First-principles data

formula & system & functional & ¹³C isotropic hyperfine parameter a_iso [MHz] & dipolar ¹³C hyperfine coupling constant T (A∥ = a_iso + 2T) [MHz] & site spin magnetisation (Voronoi-cell integration) [electrons] \\
\hline
4H-CSi & Cl on the C site neighboring a C-on-Si antisite, 4H polytype, charge 0, spin 1/2, on the hexagonal site of C and the quasi-cubic site of Si, about Cs symmetry, nucleus: C with 4 Si at 1.88 to 1.89 Å, 4.4 Å from the atom with the most spin & PBEsol on HSE06 geometries & 27.1 & 1.32 & 0.016 \\